Simulation summary

1. CaRuRh2B2 (space group Cmmm): DFT-r2SCAN density 7.84 g/cc, energy relative to competing phases 12 meV/atom, crystal binding energy relative to isolated atoms 5.84 eV atom⁻¹, density of states at the Fermi level 0.39 per eV per atom
2. Ti3Pd3BeSi2 (space group P-62m): DFT-r2SCAN ΔEf -0.75 eV atom⁻¹
3. BaAg2Cd(PO4)2 (space group C2/m), NM calculation: DFT-r2SCAN ΔEf -2.04 eV atom⁻¹
4. BeIn2S4 (space group Fd-3m): DFT-PBE ΔEf -0.60 eV atom⁻¹